- α-cristobalite SiO2(101) with single silanols (one OH per surface Si) at 4.9 per nm², reaction O-AlMe2* + H2O → O-AlMe(OH)* + CH4 (co-reactant's ligand exchange; following O-H* + AlMe3 → O-AlMe2* + CH4; the grafted Al is bonded to one O and one OH of the surface), slab model with a 1.63 nm² lateral cell: HSE06-D3(BJ)//r2SCAN+rVV10 (remark: r2SCAN+rVV10 missed its lab check on barriers) activation barrier (from the adsorbed state) 0.85 eV, transition-state energy (relative to the separated reactants) -0.10 eV, reverse barrier (from the adsorbed products) 1.05 eV